Within r2SCAN+rVV10, tetragonal-phase (P4mm) BaTiO3(001) with RuO2-terminated SrRuO3(001) top and bottom contacts shorted together (9 cation planes thick, ending in BaO, cubic perovskite SrRuO3 strained to fit the film, abrupt single-domain model, polarity named as it started, at the interface that the polarization points away from) (remark: not checked against measurements; the film lost most of its polarization as it relaxed) is found to have an areal density of contacts from the film's Ba to the electrode's Ru of 25.4 per nm², a shortest length of contacts from the film's Ba to the electrode's Ru of 3.43 Å, a mean length of contacts from the film's Ba to the electrode's Ru of 3.43 Å, an areal density of contacts from the film's Ba to the electrode's Sr of 6.4 per nm², a shortest length of contacts from the film's Ba to the electrode's Sr of 3.94 Å and a mean length of contacts from the film's Ba to the electrode's Sr of 3.94 Å.